- a shorted capacitor of wurtzite ZnO (0001) between RhAl(110) electrodes, 8 cation planes thick, CsCl-type RhAl strained to fit the film, abrupt single-domain model, planes counted from the interface that the polarization points away from: r²SCAN+rVV10 (remark: not checked against measurements; the electrode is strained by up to 6.0%) mean cation Bader charge in cation plane 1 1.22 e, mean cation Bader charge in cation plane 2 1.26 e, mean cation Bader charge in cation plane 3 1.26 e, mean cation Bader charge in cation plane 4 1.26 e, mean cation Bader charge in cation plane 5 1.27 e, mean cation Bader charge in cation plane 6 1.27 e